vdW-DF2 run on (0001)-oriented rhombohedral La₂Y₃ surface (R3̄m), t_film = 14.5 Å finished: surface energy per unit area = 1.03 J/m^2
LDA run on (100)-oriented tetragonal TaRhCoZn surface (I4̄m2), t_film = 8.0 Å (remark: doubtful: it includes the strain energy of another functional's geometry) finished: surface energy per unit area = 3.08 J/m^2
r²SCAN run on CdSn4Se5 (I4/m), (100) surface, 14.0 Å film finished: surface energy per unit area = 0.28 J/m^2
HSE06 run on (001)-oriented monoclinic AuO surface (C2/c), t_film = 5.1 Å (remark: doubtful: it includes the strain energy of another functional's geometry) finished: surface energy per unit area = 1.15 J/m^2
HSE12s run on Ni3Fe (R-3m), (11-20) surface, 7.4 Å film (remark: doubtful: it includes the strain energy of another functional's geometry) finished: surface energy per unit area = 1.07 J/m^2
r2SCAN+D3(BJ)-ATM run on (010)-oriented monoclinic MgCd₂STe₂ surface (Cm), t_film = 6.6 Å finished: surface energy per unit area = 0.45 J/m^2
r²SCAN run on YScAgCu (P4mm), (110) surface, 4.8 Å film finished: surface energy per unit area = 1.15 J/m^2
r²SCAN run on Y3Pt (Pnma), (100) surface, 10.5 Å film finished: surface energy per unit area = 1.17 J/m^2
PET-OMAD-S (machine-learned potential) run on epsilon-Ti2N (P42/mnm), (110) surface, 3.5 Å film finished: surface energy per unit area = 2.33 J/m^2
PBEsol run on (112̄0)-oriented rhombohedral AuCoO₂ surface (R3̄m), t_film = 12.9 Å (remark: doubtful) finished: surface energy per unit area = 1.46 J/m^2
r²SCAN run on (112̄0)-oriented trigonal SrCoSeO₆ surface (P312), t_film = 9.7 Å finished: surface energy per unit area = 0.72 J/m^2
HSE06 run on (100)-oriented tetragonal RuRhCo surface (I4mm), t_film = 9.2 Å (remark: doubtful: it includes the strain energy of another functional's geometry) finished: surface energy per unit area = 2.20 J/m^2